Simulation summary

At the PBE0-D3(BJ)/SMD//B3LYP-D4 level, the rupture of the Si–N linkage upon H2F3⁻ attack on SiF3–N(SiH3)2 (a molecular model of silicon nitride) in aqueous media (associative attack at 1 molar etchant, with 3 more water molecules included explicitly) (remark: this method missed its lab check) shows a Gibbs energy change ΔG for forming the prereaction complex from the separated reactants at 25 °C of 37.5 kJ mol⁻¹, a relative Gibbs energy of TS1 (Si-F formation, 25 °C, separated reactants taken as zero) of 39.7 kJ mol⁻¹, a Gibbs energy change from the separated reactants to the first intermediate (adduct) at 25 °C of -11.4 kJ mol⁻¹, a ΔG(separated reactants → TS2) for Si–F bond formation with transfer of H at 25 °C of 21.5 kJ mol⁻¹, a Gibbs free energy change from the separated reactants to the second intermediate, an adduct, at 25 °C of 3.9 kJ mol⁻¹ and a ΔG‡ of TS3 (step with 3 H transfers) with respect to the separated reactants at 25 °C of 14.5 kJ mol⁻¹.

At the LC-ωPBE-D3(BJ)/SMD//B3LYP-D4 level, the aqueous cleavage of the B-O bond of B(OH)2-OSi(OH)3 (a cluster model of borosilicate glass) by water (helped by ethylenediamine) (3 further explicit waters, etchant at 1 mol/L, associative path) (remark: this method missed its lab check) shows a Gibbs energy change ΔG for forming the prereaction complex from the separated reactants at 25 °C of -4.5 kJ mol⁻¹, a relative Gibbs energy of TS1 (B-O formation, 25 °C, separated reactants taken as zero) of 34.0 kJ mol⁻¹, a Gibbs energy change from the separated reactants to the first intermediate (adduct) at 25 °C of 26.9 kJ mol⁻¹, a Gibbs free energy change from the separated reactants to the second intermediate, an adduct, at 25 °C of -19.5 kJ mol⁻¹, a relative Gibbs energy of TS3 (B-O scission, 25 °C, separated reactants = 0) of 29.2 kJ mol⁻¹ and a Gibbs free energy change from the separated reactants to the product complex at 25 °C of -7.9 kJ mol⁻¹.

According to ωB97M-V/C-PCM//B3LYP-D4, aqueous-phase scission of the silicon–oxygen bond in Si(OSiH3)2(OH)-OSiH3 (a molecular model for SiO2) by the HF2⁻ ion (associative attack at 1 molar etchant, with 3 more water molecules included explicitly) (remark: this method missed its lab check) has a Gibbs energy change ΔG for forming the prereaction complex from the separated reactants at 25 °C of 23.2 kJ mol⁻¹, a Gibbs energy change at 25 °C on going from the separated reactants to transition state 1 (Si-F formation accompanied by 2 H transfers) of 47.2 kJ mol⁻¹, a Gibbs energy change from the separated reactants to the first intermediate (adduct) at 25 °C of 34.9 kJ mol⁻¹, a G_rel of the 2nd TS (H transfer, 25 °C, reference: reactants at infinite separation) of 44.1 kJ mol⁻¹, a Gibbs free energy change from the separated reactants to the second intermediate, an adduct, at 25 °C of 40.4 kJ mol⁻¹ and a relative Gibbs energy of TS3 (Si-O scission, 25 °C, separated reactants = 0) of 48.1 kJ mol⁻¹.

At the r2SCAN-D4/SMD//B3LYP-D4 level, Ge–H bond cleavage by H2O in the Ge(SiH3)3–H cluster model of SiGe in aqueous solution (extra explicit H2O: 3, medium: pure water, mechanism: direct with no adduct) (remark: this method missed its lab check) shows a Gibbs energy change ΔG for forming the prereaction complex from the separated reactants at 25 °C of 19.5 kJ mol⁻¹, a transition-state Gibbs energy with respect to the separated reactants at 25 °C (Ge-O bond forming, Ge-H bond breaking, hydrogen transfer) of 181.5 kJ mol⁻¹ and a Gibbs free energy change from the separated reactants to the product complex at 25 °C of 30.5 kJ mol⁻¹.

At the PBE0-D3(BJ)/SMD//B3LYP-D4 level, the cleavage of the Ge–Ge bond in GeH(GeH3)(OH)-GeH3 (Ge cluster model) by HF in aqueous solution (with 3 extra water molecules treated explicitly, 1 mol L⁻¹ etchant, direct pathway involving no adduct) (remark: this method missed its lab check) shows a Gibbs energy change ΔG for forming the prereaction complex from the separated reactants at 25 °C of 14.1 kJ mol⁻¹, a transition-state free energy relative to infinitely separated reactants at 25 °C (Ge–F bond forms as Ge–Ge bond breaks, with 2 H transfers) of 135.8 kJ mol⁻¹ and a Gibbs free energy change from the separated reactants to the product complex at 25 °C of 19.1 kJ mol⁻¹.

At the LC-ωPBE-D3(BJ)/SMD//B3LYP-D4 level, the aqueous cleavage of the Zn-O bond of Zn(OH)(H2O)2-OZn(OH)(H2O)2 (a cluster model of an oxide of In, Ga, Zn or Sn, such as IGZO or ITO) by H3PO4 (3 further explicit waters, etchant at 1 mol/L, a path on which the metal first binds the new group) (remark: this method missed its lab check; includes the metal's uptake of water; the metal may hold too few waters; forms with a further bridge, which can be much lower, were left out) shows a Gibbs energy change ΔG for forming the prereaction complex from the separated reactants at 25 °C of -56.9 kJ mol⁻¹, a Gibbs free energy of the intermediate (bond intact, new non-water ligand on the metal) relative to the separated reactants at 25 °C of -77.0 kJ mol⁻¹, a G(TS2) − G(separated reactants) for the Zn–O bond-breaking step at 25 °C of -53.3 kJ mol⁻¹ and a Gibbs free energy change from the separated reactants to the product complex at 25 °C of -71.3 kJ mol⁻¹.

According to ωB97M-V/C-PCM//B3LYP-D4, the splitting of Ge(OH)3-OSiH3 (model cluster for the oxide of SiGe) at its Ge–O bond with HF2⁻ as the etchant in aqueous medium (associative attack at 1 molar etchant, with 3 more water molecules included explicitly) (remark: this method missed its lab check) has a Gibbs energy change ΔG for forming the prereaction complex from the separated reactants at 25 °C of 6.3 kJ mol⁻¹, a relative Gibbs energy of TS1 (Ge-F formation, 25 °C, separated reactants taken as zero) of 19.7 kJ mol⁻¹, a ΔG(INT) vs. separated reactants (adduct, 25 °C) of 3.1 kJ mol⁻¹, a free energy of the second transition state (Ge–O bond breaking and hydrogen transfer) with respect to the isolated reactants at 25 °C of 28.6 kJ mol⁻¹ and a Gibbs free energy change from the separated reactants to the product complex at 25 °C of -13.0 kJ mol⁻¹.

According to ωB97M-V/SMD//B3LYP-D4, the aqueous cleavage of the Ge-O bond of Ge(OH)3-OSi(OH)3 (a cluster model of SiGe's oxide) by water (3 further explicit waters, in pure water, associative path) (remark: this method missed its lab check) has a Gibbs energy change ΔG for forming the prereaction complex from the separated reactants at 25 °C of 4.3 kJ mol⁻¹, a Gibbs energy change from the separated reactants to the first intermediate (adduct) at 25 °C of 18.9 kJ mol⁻¹, a Gibbs free energy change from the separated reactants to the second intermediate, an adduct, at 25 °C of 50.1 kJ mol⁻¹, an Int3 adduct free energy vs. free reactants (25 °C) of 36.7 kJ mol⁻¹ and a Gibbs free energy change from the separated reactants to the product complex at 25 °C of 11.8 kJ mol⁻¹.

At the r2SCAN-D4/SMD//B3LYP-D4 level, the aqueous cleavage of the Si-Si bond of SiH(SiH3)2-SiH3 (a cluster model of silicon) by HF2⁻ (3 further explicit waters, etchant at 1 mol/L, associative path) (remark: this method missed its lab check) shows a Gibbs energy change ΔG for forming the prereaction complex from the separated reactants at 25 °C of 30.5 kJ mol⁻¹, a Gibbs energy change at 25 °C on going from the separated reactants to transition state 1 (Si-F formation accompanied by 2 H transfers) of 68.1 kJ mol⁻¹, a ΔG(INT) vs. separated reactants (adduct, 25 °C) of 64.8 kJ mol⁻¹, a TS2 free energy referenced to the infinitely separated reactants (Si–Si bond rupture and H transfer, 25 °C) of 113.0 kJ mol⁻¹ and a Gibbs free energy change from the separated reactants to the product complex at 25 °C of -33.3 kJ mol⁻¹.

According to ωB97M-V/SMD//B3LYP-D4, the aqueous cleavage of the Si-N bond of Si(NH2)2(OH)-NHSiH3 (a cluster model of silicon nitride) by OH⁻ with N(CH3)4⁺ (3 further explicit waters, etchant at 1 mol/L, its parts already together, associative path) (remark: this method missed its lab check) has a Gibbs energy change ΔG for forming the prereaction complex from the separated reactants at 25 °C of -4.3 kJ mol⁻¹, a relative Gibbs energy of TS1 (Si-O formation, 25 °C, separated reactants taken as zero) of 53.4 kJ mol⁻¹, a Gibbs energy change from the separated reactants to the first intermediate (adduct) at 25 °C of 23.6 kJ mol⁻¹, a G_rel of the 2nd TS (H transfer, 25 °C, reference: reactants at infinite separation) of 54.3 kJ mol⁻¹, a Gibbs free energy change from the separated reactants to the second intermediate, an adduct, at 25 °C of 44.6 kJ mol⁻¹ and a relative Gibbs energy of TS3 (Si-N scission, 25 °C, separated reactants = 0) of 44.7 kJ mol⁻¹.

At the DLPNO-CCSD(T)/CBS//B3LYP-D4 plus ωB97M-V/SMD solvation level, the cleavage of the Si–H bond in Si(OH)3-H by aqueous HF (associative attack at 1 molar etchant, with 3 more water molecules included explicitly) (remark: this method missed its lab check) shows a Gibbs energy change ΔG for forming the prereaction complex from the separated reactants at 25 °C of 19.8 kJ mol⁻¹, a Gibbs energy change at 25 °C on going from the separated reactants to transition state 1 (Si-F formation accompanied by 2 H transfers) of 60.9 kJ mol⁻¹, a ΔG(INT) vs. separated reactants (adduct, 25 °C) of 57.0 kJ mol⁻¹, a ΔG_TS2 (Si-H breaking + H transfer, T = 25 °C, relative to the free reactants) of 77.0 kJ mol⁻¹ and a Gibbs free energy change from the separated reactants to the product complex at 25 °C of -95.8 kJ mol⁻¹.

At the r2SCAN-D4/SMD//B3LYP-D4 level, the rupture of the Si–N linkage upon HF2⁻ attack on SiH(OH)2–NHSiH3 (a molecular model of silicon nitride) in aqueous media (associative attack at 1 molar etchant, with 3 more water molecules included explicitly) (remark: this method missed its lab check) shows a Gibbs energy change ΔG for forming the prereaction complex from the separated reactants at 25 °C of 7.4 kJ mol⁻¹, a relative Gibbs energy of TS1 (Si-F formation, 25 °C, separated reactants taken as zero) of 39.7 kJ mol⁻¹, a Gibbs energy change from the separated reactants to the first intermediate (adduct) at 25 °C of 26.3 kJ mol⁻¹, a Gibbs free energy of TS2 (2 H transfers) relative to the separated reactants at 25 °C of 39.3 kJ mol⁻¹, a Gibbs free energy change from the separated reactants to the second intermediate, an adduct, at 25 °C of -7.8 kJ mol⁻¹ and a Gibbs free energy change from the separated reactants to the product complex at 25 °C of -34.4 kJ mol⁻¹.

According to PBE0-D3(BJ)/SMD//B3LYP-D4, the aqueous cleavage of the Ge-Si bond of GeH-Si at a corner of a ten-atom cage cut from silicon and capped with H, as on a (111) face, with Si elsewhere (a cluster model of SiGe) by F⁻ (with 3 extra water molecules treated explicitly, 1 mol L⁻¹ etchant, direct pathway involving no adduct) (remark: this method missed its lab check) has a Gibbs energy change ΔG for forming the prereaction complex from the separated reactants at 25 °C of 32.4 kJ mol⁻¹, a Gibbs energy of the first transition state relative to the separated reactants (Ge-F forms, Ge-O forms and Ge-Si breaks, 25 °C) of 176.5 kJ/mol, a G(intermediate) − G(separated reactants) at 25 °C (bond broken, new group on the center) of 168.4 kJ mol⁻¹, a G_rel of the 2nd TS (H transfer, 25 °C, reference: reactants at infinite separation) of 177.6 kJ mol⁻¹ and a Gibbs free energy change from the separated reactants to the product complex at 25 °C of 94.9 kJ mol⁻¹.

At the LC-ωPBE-D3(BJ)/SMD//B3LYP-D4 level, the aqueous cleavage of the Ti-O bond of Ti(OH)3-OTi(OH)3 (a cluster model of TiO2) by water (3 further explicit waters, in pure water, hydrolysis) (remark: this method missed its lab check; includes the metal's uptake of water; the metal may hold too few waters; forms with a further bridge, which can be much lower, were left out) shows a Gibbs energy change ΔG for forming the prereaction complex from the separated reactants at 25 °C of 5.9 kJ mol⁻¹, a relative Gibbs free energy of the Ti–O cleavage TS at 25 °C (separated reactants = 0) of 46.4 kJ mol⁻¹ and a Gibbs free energy change from the separated reactants to the product complex at 25 °C of 33.3 kJ mol⁻¹.

According to r2SCAN-D4/SMD//B3LYP-D4, the Si-O bond-breaking step in the acid hydrolysis of borosilicate glass by aqueous H3O⁺ (cluster model Si(OH)3-OB(OH)2) (associative attack at 1 molar etchant, with 3 more water molecules included explicitly) (remark: this method missed its lab check; probably too high, as the hydronium must stay beside the bond) has a Gibbs energy change ΔG for forming the prereaction complex from the separated reactants at 25 °C of 24.6 kJ mol⁻¹, a relative Gibbs energy of TS1 (Si-O bond forming and H transfer, 25 °C, separated reactants taken as zero) of 76.7 kJ mol⁻¹, a ΔG(INT) vs. separated reactants (adduct, 25 °C) of 66.2 kJ mol⁻¹, a free energy of the second transition state (Si–O bond breaking and hydrogen transfer) with respect to the isolated reactants at 25 °C of 74.3 kJ mol⁻¹ and a Gibbs free energy change from the separated reactants to the product complex at 25 °C of 29.0 kJ mol⁻¹.

According to LC-ωPBE-D3(BJ)/SMD//B3LYP-D4, the aqueous cleavage of the Si-H bond of Si(OSiH3)(SiH3)(OH)-H (a cluster model of silicon with oxygen) by water (microsolvated by 3 additional waters, in pure water, associative channel) (remark: this method missed its lab check) has a Gibbs energy change ΔG for forming the prereaction complex from the separated reactants at 25 °C of 13.9 kJ mol⁻¹, a Gibbs energy change at 25 °C on going from the separated reactants to transition state 1 (Si-O formation accompanied by 2 H transfers) of 82.1 kJ mol⁻¹, a ΔG(INT) vs. separated reactants (adduct, 25 °C) of 81.3 kJ mol⁻¹, a ΔG_TS2 (Si-H breaking + H transfer, T = 25 °C, relative to the free reactants) of 94.0 kJ mol⁻¹ and a Gibbs free energy change from the separated reactants to the product complex at 25 °C of -72.7 kJ mol⁻¹.